DFT results

compound & symmetry & system & theory & result & measured \\
\hline
orthorhombic Ti$_3$Cu$_2$Ru & Pmmn, No. 59 & - & DFT-LDA & ρ$_{calc}$ 7.544 g cm⁻³; mean NN distance 2.507 Å; a-axis lattice constant 3.072 Å; lattice parameter b 9.275 Å; c 5.743 Å; ⟨d$_{NN}$⟩ (Ru site, 13-fold coordination) 2.732 Å & - \\
cubic W$_2$Cu & Fm$\bar{3}$m, No. 225 & - & GGA-PBEsol & ρ$_{calc}$ 15.00 g cm⁻³; mean NN distance 2.494 Å; a-axis lattice constant 5.759 Å; ⟨d$_{NN}$⟩ (Cu site, 8-fold coordination) 2.494 Å & - \\
rhombohedral PbZn$_4$SeTe$_4$ & R3m, No. 160 & - & GGA-PBEsol & ρ$_{calc}$ 5.947 g cm⁻³; mean NN distance 2.620 Å; a-axis lattice constant 4.258 Å; c 56.45 Å; ⟨d$_{NN}$⟩ (Zn site, 4-fold coordination) 2.598 Å & - \\
Sb2AlNP2 & P3m1 & - & GGA-PBEsol & ρ$_{calc}$ 4.584 g cm⁻³; mean NN distance 2.340 Å; a-axis lattice constant 3.773 Å; c 10.18 Å; average first-shell bond length around the Sb site 2.375 Å & - \\
tetragonal HfNb$_3$ & P4/mmm, No. 123 & - & GGA-PBE & ρ$_{calc}$ 9.884 g cm⁻³; mean NN distance 2.881 Å; a-axis lattice constant 3.339 Å; c 6.890 Å; ⟨d$_{NN}$⟩ (Nb site, 12-fold coordination) 3.033 Å & - \\
Sn2ZnSe3 & P-3m1 & - & r²SCAN & ρ$_{calc}$ 6.140 g cm⁻³; mean NN distance 2.858 Å; a-axis lattice constant 4.087 Å; c 10.09 Å; ⟨d$_{NN}$⟩ (Se site, 6-fold coordination) 2.902 Å & - \\
cubic strontium fluoride & Fm$\bar{3}$m, No. 225 & ε$_{biax}$ = -1.2% in the (110) plane & GGA-PBEsol & ρ$_{calc}$ 4.409 g cm⁻³; mean NN distance 2.475 Å; shortest F–neighbor distance in the first coordination shell 2.475 Å; longest F bond length in the first coordination shell 2.498 Å; strain component in the direction normal to (110) 1.041 % & unstrained SrF2 (Fm-3m): density = 4.24 g/cm³ (293 K) \\
orthorhombic InBPAs & Ima2, No. 46 & - & GGA-PBEsol & ρ$_{calc}$ 5.126 g cm⁻³; mean NN distance 2.194 Å; a-axis lattice constant 7.286 Å; lattice parameter b 7.286 Å; c 11.30 Å & - \\
orthorhombic PtNi$_3$Ge$_4$ & Cmmm, No. 65 & - & GGA-PBEsol & ρ$_{calc}$ 10.29 g cm⁻³; mean NN distance 2.571 Å; a-axis lattice constant 5.885 Å; lattice parameter b 11.84 Å; c 3.066 Å; ⟨d$_{NN}$⟩ (Ge site, 14-fold coordination) 2.763 Å & - \\
hexagonal NaSmNi$_4$Si$_2$ & P$\bar{6}$m2, No. 187 & - & GGA-PBEsol & ρ$_{calc}$ 5.790 g cm⁻³; mean NN distance 2.444 Å; a-axis lattice constant 3.944 Å; c 9.887 Å; ⟨d$_{NN}$⟩ (Sm site, 14-fold coordination) 3.141 Å & - \\
SrPbCrNbO6 & F-43m & - & GGA-PBE & ρ$_{calc}$ 7.040 g cm⁻³; mean NN distance 2.154 Å; a-axis lattice constant 7.966 Å; ⟨d$_{NN}$⟩ (Pb site, 12-fold coordination) 2.816 Å & - \\
rhombohedral MnCo$_3$PbGe$_3$ & R3, No. 146 & - & GGA-PBEsol & ρ$_{calc}$ 9.964 g cm⁻³; mean NN distance 2.387 Å; a-axis lattice constant 6.643 Å; c 8.594 Å; ⟨d$_{NN}$⟩ (Ge site, 8-fold coordination) 2.580 Å & - \\
Ga4Se3S & P3m1 & P3m1 order with 0% unlike pairs & PBE+D3(BJ) & ρ$_{calc}$ 4.812 g cm⁻³; mean NN distance 2.436 Å; a-axis lattice constant 3.728 Å; c 31.42 Å & - \\
rhombohedral Li$_2$SbAsO$_6$ & R$\bar{3}$, No. 148 & R$\bar{3}$ site ordering, fraction of unlike pairs = 100% & r²SCAN & ρ$_{calc}$ 4.880 g cm⁻³; mean NN distance 1.895 Å; a-axis lattice constant 5.022 Å; c 28.65 Å & - \\
tetragonal Sr$_2$ScNbO$_6$ & I4/m, No. 87 & - & GGA-PBEsol & ρ$_{calc}$ 5.269 g cm⁻³; mean NN distance 2.111 Å; a-axis lattice constant 5.633 Å; c 8.126 Å; ⟨d$_{NN}$⟩ (Sc site, 6-fold coordination) 2.082 Å & - \\
cubic Ti$_3$InN & Pm$\bar{3}$m, No. 221 & [110] axis strained uniaxially by +0.75% & GGA-PBEsol & ρ$_{calc}$ 6.322 g cm⁻³; mean NN distance 2.242 Å; shortest N–neighbor distance in the first coordination shell 2.055 Å; longest N bond length in the first coordination shell 2.086 Å; average transverse strain -0.332 % & unstrained Ti3InN (cubic, Pm-3m): density = 6.15 g/cm³ (X-ray density) \\
monoclinic TaNb$_2$CP$_2$ & Cm, No. 8 & - & GGA-PBE & ρ$_{calc}$ 8.325 g cm⁻³; mean NN distance 2.352 Å; a-axis lattice constant 8.703 Å; lattice parameter b 3.227 Å; c 6.411 Å; lattice parameter β (conventional cell) 102.5 deg & - \\
trigonal SnZn$_3$O$_4$ & P3m1, No. 156 & - & GGA-PBEsol & ρ$_{calc}$ 5.958 g cm⁻³; mean NN distance 2.006 Å; a-axis lattice constant 3.275 Å; c 11.37 Å; ⟨d$_{NN}$⟩ (Sn site, 4-fold coordination) 2.314 Å & - \\
hexagonal ordered Ni$_2$Si$_{0.5}$Ge$_{0.5}$ & P$\bar{6}$m2, No. 187 & - & GGA-PBEsol & ρ$_{calc}$ 8.431 g cm⁻³; mean NN distance 2.323 Å; a-axis lattice constant 3.920 Å; c 4.965 Å; average first-shell bond length around the Ni site 2.514 Å & - \\
cubic CuIn$_2$O$_4$ & Fd$\bar{3}$m, No. 227 & - & GGA-PBEsol & ρ$_{calc}$ 6.739 g cm⁻³; mean NN distance 2.058 Å; a-axis lattice constant 8.896 Å; ⟨d$_{NN}$⟩ (In site, 6-fold coordination) 2.176 Å & - \\
hexagonal HfGa & P$\bar{6}$m2, No. 187 & - & GGA-PBE & ρ$_{calc}$ 10.53 g cm⁻³; mean NN distance 2.936 Å; a-axis lattice constant 3.123 Å; c 4.634 Å; ⟨d$_{NN}$⟩ (Ga site, 12-fold coordination) 3.029 Å & - \\
tetragonal K$_2$AuFeH$_6$ & P4/mmm, No. 123 & - & GGA-PBE & ρ$_{calc}$ 4.462 g cm⁻³; mean NN distance 1.932 Å; a-axis lattice constant 3.650 Å & - \\
monoclinic ordered Hf$_{0.5}$Ti$_{0.5}$I$_4$ & P2, No. 3 & - & PBE+D3(BJ) & ρ$_{calc}$ 5.413 g cm⁻³; mean NN distance 2.713 Å; a-axis lattice constant 6.896 Å; lattice parameter b 8.237 Å; c 7.055 Å; lattice parameter β (conventional cell) 108.1 deg & - \\
monoclinic Bi$_6$Se$_2$Te$_7$ & C2/m, No. 12 & - & r2SCAN+D3(BJ) & ρ$_{calc}$ 7.550 g cm⁻³; mean NN distance 2.991 Å; a-axis lattice constant 7.507 Å; lattice parameter b 13.03 Å; c 10.64 Å; lattice parameter β (conventional cell) 103.0 deg & - \\